Computed values

When a (110) slab of CoPd₂Ni₂ intermetallic (I4mm, No. 107) (5.6 Å film) is calculated with PBEsol, the D(E) averaged from about 0.2 eV below to about 0.2 eV above E_F is 1.569 states/eV per atom, the spin polarization ratio near the Fermi energy is -75.20 % and the largest local spin magnetic moment μ_spin is 2.043 Bohr magnetons.